formula	space group	case	theory	d$_{NN}$(S–Se) at q = +2 [angstrom]	displacement of S from the lattice site in charge state +2 [angstrom]
MgZnSe2	P-4m2	S on Se's site, an ordered alloy	DD-RSH-CAM	2.24	1.01